Calculated properties

compound	symmetry	method	volume per atom [Å^3/atom]
Ca4Fe	Pm-3m	r²SCAN	36.9
CaAg2SiSe2S2	C2	TM	21.8